{"compound": "AlN", "system": "Sn substituting for Al (Sn_{Al}), charge 0, spin 1/2, about Cs symmetry, nucleus: N with 3 Al at 1.89 to 1.91 Å and 1 Sn at 2.10 Å, 2.1 Å from the atom with the most spin", "method": "HSE", "remark": "this charge is never the stable one", "¹⁴N HFC principal value A_ii (lowest in magnitude) [MHz]": 10.7, "¹⁴N principal hyperfine coupling constant (middle by magnitude) [MHz]": 10.8, "¹⁴N HFC tensor principal value of greatest magnitude [MHz]": 12.9, "core spin-polarisation contribution to the ¹⁴N Fermi contact term [MHz]": -0.23}